DFT results

Crystal; Case; Functional; Remark; Fermi-level-independent charge state in the band gap of amorphous In3GaZn2O8 [e]
O vacancy near the amorphous HfO2/amorphous In3GaZn2O8 interface; distance to interface 2 = 2.8 Å, in a-In3GaZn2O8, nearest neighbors 3 × In, 1 × Zn; DFT (r2SCAN); "one site in one model; shallow levels aren't counted; a lower structure may be missing"; 2